the (021) Al5Ge5V2 surface [Cmcm, No. 63] (top layer half a layer of Ge, then Al and Al) was studied in r²SCAN, where its E_vac − EF equals 4.4 eV.
Within HSE, the (100) surface of ErO(OH) [P21/m] (ending in H over 2 O, from the bulk band edges) (remark: 4f levels left out) is found to have an ionisation energy of 6.1 eV.